Simulation summary

[harmonic transition-state theory on rev-vdW-DF2] cyclo[CH(SiH2)CHCHCHCH](ads) → Cp(ads) + SiH2(ads) on the Si-terminated (111) surface of C54-TiSi2 (remark: this method missed its lab check on barriers): log10 of the forward rate constant in s⁻¹ (200 °C) = 8.9, log10 of the forward rate constant in s⁻¹ (300 °C) = 9.5, log10 of the forward rate constant in s⁻¹ (400 °C) = 9.9
[harmonic transition-state theory on RPBE//rev-vdW-DF2] reaction Ru(Me-amd)2* → Ru(CH3NC(CH3)NCH2)(Me-amd)* + H* on Ru(10-11), Me-amd: N,N'-dimethylacetamidinate: log10 of the forward rate constant in s⁻¹ (200 °C) = 6.2, log10 of the forward rate constant in s⁻¹ (300 °C) = 7.4, log10 of the forward rate constant in s⁻¹ (400 °C) = 8.3, log10 of the backward rate constant in s⁻¹ (300 °C, per site at unit coverages) = 4.4
[harmonic transition-state theory on RPBE//rev-vdW-DF2] the reaction HI* + Cl* → HCl* + I* on Mo(110) precovered with 8.9 Cl per nm², 1.12 nm² cell: log10 of the forward rate constant in s⁻¹ (200 °C, per site at unit coverages) = 2.5, log10 of the forward rate constant in s⁻¹ (300 °C, per site at unit coverages) = 4.1, log10 of the forward rate constant in s⁻¹ (400 °C, per site at unit coverages) = 5.3
[harmonic transition-state theory on RPBE//rev-vdW-DF2] elementary step CH3C(O)CHC(CH2)O* + * → CH2C(O)CHC(CH2)O* + H* on Rh(111): log10 of the forward rate constant in s⁻¹ (200 °C) = 7.9, log10 of the forward rate constant in s⁻¹ (300 °C) = 8.7, log10 of the forward rate constant in s⁻¹ (400 °C) = 9.2, log10 of the backward rate constant in s⁻¹ (300 °C, per site at unit coverages) = 7.9
[harmonic transition-state theory on rev-vdW-DF2] dissociation step *CHNH2 → *NH2 + *CH on F/Ir(111) with 9.7 F atoms per nm² already on the surface, A = 1.03 nm² (remark: this method missed its lab check on clean surfaces' barriers): log10 of the forward rate constant in s⁻¹ (200 °C) = -0.6, log10 of the forward rate constant in s⁻¹ (300 °C) = 1.9, log10 of the forward rate constant in s⁻¹ (400 °C) = 3.7, log10 of the backward rate constant in s⁻¹ (300 °C, per site at unit coverages) = 4.4
[harmonic transition-state theory on optB88-vdW//rev-vdW-DF2] H loss from adsorbed (CH3)3CN to give CH3C(CH2)(CH3)N* and H* on β-Mo2N(001) with Mo/N termination (remark: the same calculation in rev-vdW-DF2 missed its lab check on barriers): log10 of the forward rate constant in s⁻¹ (200 °C) = 4.7, log10 of the forward rate constant in s⁻¹ (300 °C) = 6.1, log10 of the forward rate constant in s⁻¹ (400 °C) = 7.1, log10 of the backward rate constant in s⁻¹ (300 °C, per site at unit coverages) = 5.4
[harmonic transition-state theory on RPBE//rev-vdW-DF2] elementary step SiBr2I2* + * → SiBr2I* + I* on tetragonal MoSi2(112) with Si termination (remark: an adsorbate has partly split): log10 of the forward rate constant in s⁻¹ (200 °C) = 9.8, log10 of the forward rate constant in s⁻¹ (300 °C) = 10.3, log10 of the forward rate constant in s⁻¹ (400 °C) = 10.6
[harmonic transition-state theory on rev-vdW-DF2] dissociation of adsorbed cyclo[CH(SiI3)CHCHCHCH] into adsorbed Cp and adsorbed SiI3 on Ru/Si-terminated CsCl-type RuSi(110) (remark: this method missed its lab check on barriers): log10 of the forward rate constant in s⁻¹ (200 °C) = 6.9, log10 of the forward rate constant in s⁻¹ (300 °C) = 8.1, log10 of the forward rate constant in s⁻¹ (400 °C) = 9.0, log10 of the backward rate constant in s⁻¹ (300 °C, per site at unit coverages) = -6.0, log10 of the reaction probability per collision from the gas (300 °C) = 0.0
[harmonic transition-state theory on rev-vdW-DF2] reaction Al(CH3CH(CH2)CH3)2* + ScCp2Cl* → Al(CH3CH(CH2)CH3)2Cl* + ScCp2* on Al/Sc-terminated Al3Sc(111) (remark: this method missed its lab check on barriers): log10 of the forward rate constant in s⁻¹ (200 °C, per site at unit coverages) = 7.6, log10 of the forward rate constant in s⁻¹ (300 °C, per site at unit coverages) = 8.5, log10 of the forward rate constant in s⁻¹ (400 °C, per site at unit coverages) = 9.1, log10 of the backward rate constant in s⁻¹ (300 °C, per site at unit coverages) = 9.5